First-principles data

crystal & symmetry & system & theory & remark & result \\
\hline
LaBiIn2O6 & P-3m1 & - & PBE0@PBE & - & theoretical E_g 3.23 eV \\
AuAgSn2 & Pmma & - & DFT (PBEsol) & - & density ρ 10.01 g cm⁻³; mean nearest-neighbor separation 2.817 Å; cell parameter a 5.555 Å; b 4.389 Å; c lattice constant 7.378 Å; average distance from the Ag site to its 8 nearest neighbors 2.838 Å \\
Mg8GdIn4 & C2/m & - & PBE+U & - & net magnetization 0.00 μ_B/atom \\
NaLaHfSnO6 & I-4 & -0.8% uniaxial strain along [110] & PBE0@PBE & - & theoretical E_g 7.01 eV \\
MnP-type NiSi & - & under 20 GPa pressure & DFT (PBEsol) & - & longest center-to-vertex distance in the Si coordination polyhedron 2.583 Å; volume change -8.675 % \\
wurtzite MgS & P63mc & from an initial WZ structure & GW (G0W0@PBE) & - & theoretical E_g 5.13 eV \\
Ga4Se3S & - & ultrathin sheet & DFT (PBE) & doubtful & conduction band minimum below the vacuum level 4.06 eV \\
VFeC & P3m1 & - & PW91 & - & theoretical E_g 0.00 eV \\
WMoSi4 & P2 & - & PBE0 & doubtful: the step to a band edge, which was taken from another method's bands, may not hold here & theoretical E_g 1.04 eV \\
layered LiNiO2 & - & (0001)-plane biaxial strain: -1.6% & PET-OMat-S (machine-learned potential) & - & energy difference ΔE with respect to the unstrained lattice 4.161 meV/atom; average in-plane stress (σ_xx + σ_yy)/2 (tensile > 0) -4.898 GPa \\
Pd3La3TlGa2 & P-6 & - & DFT (PBE) & - & density of states N(E) averaged over approximately E_F ± 0.2 eV 0.736 states/eV per atom \\
Pb3HfTi2O9 & Cmmm & under 4 GPa pressure & BLYP & - & volume per atom 13.3 Å^3/atom \\